Simulation summary

crystal; symmetry; theory; net magnetic moment [μB per atom]
actinium palladium hydride Ac3Pd4H12; No. 229; DFT (r2SCAN); 0.00
Ca7Mg2Sb2Te6; R-3m; r2SCAN+rVV10; 0.00
cobalt nickel silicide Co7NiSi16; No. 225; DFT (r2SCAN); 0.00
CaHfO3; P42mc; DFT (r2SCAN); 0.00